First-principles data

## monoclinic HfTaNiSi₂ [No. 12]
r²SCAN+rVV10 results
electronic density of states near the Fermi level (within about 0.2 eV): 0.447 states/eV per atom

## rutile VO2 [P42/mnm], (101) surface, 9.5 Å film
r2SCAN results
electronic density of states near the Fermi level (within about 0.2 eV): 0.271 states/eV per atom
electron spin polarization in an energy window around EF: 100 %
highest spin magnetic moment among all atomic sites: 1.291 Bohr magnetons

## orthorhombic HfNAt [No. 59], 2D sheet, 1-layer
HSE06+D3 results
calculated minimum vertical band gap: 2.019 eV

## V7Ir [I4/mmm]
HISS results
electronic density of states near the Fermi level (within about 0.4 eV): 0.737 states/eV per atom